Computed values

[PET-OMAD-S+D3(BJ) (machine-learned potential)] InAl2BN4 in P-42m, #111, P = 2.5 GPa: volume = 10 Å³/atom
[MACE-MPA-0 (machine-learned potential)] LaZnN in P42/mmc: formation energy = -0.6 eV/atom
[r2SCAN meta-GGA] In3Al2As5 in R3m, #160, +1.5% [0001] uniaxial strain: volume = 26 Å³/atom
[EAM (force field)] ZrAuCu4 in F-43m, #216, -1.6% (111) biaxial strain: lowest optical phonon at the zone centre (negative if imaginary) = 75.39 cm⁻¹
[r2SCAN meta-GGA] LaRu in P63/mmc, #194: resistivity from phonons at 300 K (in the basal plane) = 55.59 μΩ cm, resistivity from phonons at 300 K (along c) = 5.445 μΩ cm, electron-phonon coupling constant λ = 0.500, electrons' mean free path at 300 K = 9.775 nm
[r2SCAN meta-GGA] In3Al2P4Sb in R3m, #160: lowest optical phonon at the zone centre (negative if imaginary) = 30.70 cm⁻¹
[optB88-vdW] Ca2MgTe3 in Cmcm, #63 (remark: doubtful): mean electron effective mass = 0.29 m_e
[SG4] RuB in P-6m2, +2% biaxial strain in the (10-10) plane: density of states within about 0.2 eV of the Fermi level = 0.274 states/eV per atom, mean Fermi velocity = 6.579 10⁵ m/s, energy relative to the unstrained cell = 16.88 meV/atom, mean in-plane stress, positive in tension = 13.34 GPa
[PET-OMAD-S (machine-learned potential)] Cu2HgSnS2Se2 in Fmm2, #42: formation energy = -0.3 eV/atom
[DFT (PBEsol)] IrPtGeSi in Pmc21, #26: bulk modulus = 192 GPa
[r2SCAN meta-GGA] Ba2Ag2Al in Immm, #71: volume = 31 Å³/atom
[HSEsol] Ta2Cr3Mn in R-3m, #166: calculated band gap = 0.0 eV